Computed values

Compound & Case & Theory & Remark & Harmonic wavenumber [cm-1] \\
\hline
amorphous SiO2 slab bearing 4.1 OH per square nanometer of surface & band of the Si-C stretch of CH2 bonded to C and Si (mixed with the skeletal bend at Si bonded to C, two Cl and O; one mode per cell) at the reacting site before the step O-H* + O-Si(nPr)Cl2* → (O)2Si(nPr)Cl* + HCl (earlier: Si(nPr)Cl3 binds at O-H and loses Cl as HCl), lateral cell size 1.5 nm² & rev-vdW-DF2 & such values missed their lab check in r2SCAN+rVV10; one small patch, and a learned potential made the glass & 754 \\